Simulation summary

Q: What does transition-state theory on rev-vdW-DF2//r²SCAN+rVV10 give for tetrakis(dimethylamido)hafnium adsorbed on a full inhibitor layer of butylamine (bound by BuNH2 → C4H11N*; 1.7 per nm²), less one molecule per cell, on amorphous Si$_{3}$N$_{4}$, surface groups: 4.3 NH$_{2}$/nm² + 4.3 NH/nm² (surface cell area 1.16 nm²) (remark: not checked against measurements; one patch of a glass that a learned potential made; the slab has a lower form; with estimated vibrations)?
A: The Arrhenius desorption activation energy of the intact molecule at 250 °C is 1.15 eV, the common logarithm of k$_{des}$ in s⁻¹ for the molecularly adsorbed species leaving intact at 150 °C is 10.1 and the common logarithm of k$_{des}$ in s⁻¹ for the molecularly adsorbed species leaving intact at 250 °C is 12.7.

Task: estimate the transition-state theory on r²SCAN+rVV10 result for ethanol adsorbed on clean molybdenum (110) surface (surface cell area 1.12 nm²).
Answer: Arrhenius desorption activation energy of the intact molecule at 250 °C 0.99 eV, log10 of the attempt frequency for molecular desorption in s⁻¹ at 250 °C 16.7, common logarithm of k$_{des}$ in s⁻¹ for the molecularly adsorbed species leaving intact at 150 °C 4.9, common logarithm of k$_{des}$ in s⁻¹ for the molecularly adsorbed species leaving intact at 250 °C 7.1, common logarithm of k$_{des}$ in s⁻¹ for the molecularly adsorbed species leaving intact at 350 °C 8.7 and common logarithm of k$_{des}$ in s⁻¹ for the molecularly adsorbed species leaving intact at 450 °C 9.7

Q: What does transition-state theory on optB88-vdW//r²SCAN+rVV10 give for MoO2Cl2 adsorbed on a full inhibitor layer of benzotriazole (bound by benzotriazole + OH* → C6H4N3* + H2O; 3.6 per nm²), less one molecule per cell, on amorphous Al$_{2}$O$_{3}$ with 7.2 OH/nm² (surface cell area 1.11 nm²) (remark: not checked against measurements; one patch of a glass that a learned potential made; the slab has a lower form; with estimated vibrations)?
A: The Arrhenius desorption activation energy of the intact molecule at 400 °C is 1.31 eV, the common logarithm of k$_{des}$ in s⁻¹ for the molecularly adsorbed species leaving intact at 250 °C is 5.7, the common logarithm of k$_{des}$ in s⁻¹ for the molecularly adsorbed species leaving intact at 400 °C is 8.5 and the common logarithm of k$_{des}$ in s⁻¹ for the molecularly adsorbed species leaving intact at 550 °C is 10.3.

Task: estimate the transition-state theory on rev-vdW-DF2//r²SCAN+rVV10 result for B2H6 adsorbed on amorphous Si$_{2}$N$_{2}$O surface terminated with 1.7 NH$_{2}$, 3.4 OH and 3.4 NH groups per nm² (surface cell area 1.18 nm²) (remark: not checked against measurements; one patch of a glass that a learned potential made; the slab has a lower form).
Answer: Arrhenius desorption activation energy of the intact molecule at 250 °C 0.23 eV, common logarithm of k$_{des}$ in s⁻¹ for the molecularly adsorbed species leaving intact at 150 °C 12.1, common logarithm of k$_{des}$ in s⁻¹ for the molecularly adsorbed species leaving intact at 250 °C 12.6 and common logarithm of k$_{des}$ in s⁻¹ for the molecularly adsorbed species leaving intact at 350 °C 13.0